Calculated properties

* SrHfN₂ (strontium hafnium nitride) [P4/nmm]: DFT (r2SCAN) volumetric mass density 7.330 g/cm³, average nearest-neighbor distance 2.165 angstrom, cell parameter a 4.027 angstrom, cell length c 8.217 angstrom, average distance from the Sr site to its 5 nearest neighbors 2.789 angstrom
* Ti3MoC3N [Amm2]: DFT (r2SCAN) volumetric mass density 6.010 g/cm³, average nearest-neighbor distance 2.125 angstrom, cell parameter a 3.034 angstrom, unit-cell parameter b 6.098 angstrom, cell length c 8.650 angstrom, average distance from the Mo site to its 6 nearest neighbors 2.165 angstrom
* BaSrCd4N4 [C2/m]: DFT (r2SCAN) volumetric mass density 7.035 g/cm³, average nearest-neighbor distance 2.420 angstrom, cell parameter a 15.03 angstrom, unit-cell parameter b 3.844 angstrom, cell length c 6.661 angstrom, angle β between the conventional lattice vectors a and c 116.3 deg
* PtPd₂Si₂ (platinum palladium silicide) [P4/mbm]: DFT (r2SCAN) volumetric mass density 10.77 g/cm³, average nearest-neighbor distance 2.504 angstrom, cell parameter a 6.377 angstrom, cell length c 3.518 angstrom, average distance from the Pd site to its 13 nearest neighbors 2.843 angstrom
* HfSc2Ru3 [P4/mmm]: DFT (r2SCAN) volumetric mass density 9.609 g/cm³, average nearest-neighbor distance 2.761 angstrom, cell parameter a 3.206 angstrom, cell length c 9.611 angstrom, average distance from the Sc site to its 8 nearest neighbors 2.784 angstrom
* Hf₂SiN [P6₃/mmc]: DFT (r2SCAN) volumetric mass density 11.23 g/cm³, average nearest-neighbor distance 2.375 angstrom, cell parameter a 3.201 angstrom, cell length c 13.29 angstrom, average distance from the Si site to its 6 nearest neighbors 2.754 angstrom
* Cu2CdSiS2Te2 [Fmm2]: DFT (r2SCAN) volumetric mass density 5.229 g/cm³, average nearest-neighbor distance 2.357 angstrom, cell parameter a 8.195 angstrom, unit-cell parameter b 8.266 angstrom, cell length c 11.01 angstrom, average distance from the Si site to its 4 nearest neighbors 2.342 angstrom
* HfNbV₂C₄ (hafnium niobium vanadium carbide) [Pmm2]: DFT (r2SCAN) volumetric mass density 8.382 g/cm³, average nearest-neighbor distance 2.131 angstrom, cell parameter a 3.078 angstrom, unit-cell parameter b 4.390 angstrom, cell length c 6.177 angstrom, average distance from the V site to its 6 nearest neighbors 2.149 angstrom